Calculations on Al(dmap)Cl2 adsorbed on Al-terminated NiAl(100) (dmap: 1-dimethylamino-2-propoxide) with rev-vdW-DF2 (remark: this method missed its lab check on binding energies) yield a ΔG_ads (harmonic approximation, 200 °C, 10 Pa) of -1.17 eV, a ΔG_ads (harmonic approximation, 300 °C, 10 Pa) of -0.87 eV and a ΔG_ads (harmonic approximation, 400 °C, 10 Pa) of -0.58 eV.